Simulation summary

r2SCAN+rVV10 predicts that the reaction Si-CH3 + HCl → Si-Cl + CH4 of one molecule with one Si-CH3 bond in organosilicate glass (SiCOH) with CH3/Si = 2/3 (Si₂₇C₁₈O₄₅H₅₄ model) (unreacted molecule beside one 1.84 Å bond chosen for a low-energy saddle point, where the attacked Si has 3 O and 1 C neighbours and the leaving C has 3 H and 1 Si, its other bonds lying at 109°, 112° and 112° to this one) (remark: the glass is a bond-switching model) has a Bader atomic charge Q of the attacked silicon centre of 3.15 e, a Bader charge of the leaving carbon of -0.79 e, a Bader charge on the Cl atom of the molecule of -0.44 e and a Bader effective charge of the H atom that undergoes transfer of 0.41 e.

r2SCAN+rVV10 predicts that the reaction Si-H + HF → Si-F + H2 of one molecule with one Si-H bond in hydrogenated amorphous silicon-carbon alloy (a-SiC:H) with 42 at.% H (model composition Si₄₀C₄₄H₆₀) (at one 1.49 Å bond picked as typical, with the attacked Si bonded to 2 H and 2 C, and the leaving H to 1 Si, with the molecule beside it, before it reacts) (remark: the glass is a bond-switching model) has a Bader atomic charge Q of the attacked silicon centre of 2.69 e, a Bader charge of the leaving hydrogen of -0.68 e, a Bader charge on the F atom of the molecule of -0.79 e and a Bader effective charge of the H atom that undergoes transfer of 0.70 e.

r2SCAN+rVV10 predicts that the reaction Si-C + NH3 → Si-NH2 + H-C of one molecule with one Si-C bond in amorphous SiBCN containing 8 atomic percent hydrogen (modeled as Si₂₈B₂₄N₅₄C₈H₁₀) (at one 1.77 Å bond picked for a low transition state and for a low product, with the attacked Si bonded to 2 N and 1 C, and the leaving C to 1 B and 2 Si at angles of 110° and 117° to the bond, with the molecule beside it, before it reacts) (remark: the glass is a bond-switching model) has a Bader atomic charge Q of the attacked silicon centre of 2.98 e, a Bader charge of the leaving carbon of -2.65 e, a Bader charge on the N atom of the molecule of -1.49 e and a Bader effective charge of the H atom that undergoes transfer of 0.48 e.

r2SCAN+rVV10 gives the reaction Si-O + NH3 → Si-NH2 + H-O of one molecule with one Si-O bond in SiO₂ glass of ordinary density modelled by the bond-switching method (at one 1.64 Å bond picked for a low product, with the attacked Si bonded to 4 O, and the leaving O to 2 Si at an angle of 143° to the bond, with the molecule beside it, before it reacts) (remark: the glass is a bond-switching model) a Bader atomic charge Q of the attacked silicon centre of 3.26 e, a Bader charge of the leaving oxygen of -1.63 e, a Bader charge on the N atom of the molecule of -1.20 e and a Bader effective charge of the H atom that undergoes transfer of 0.41 e.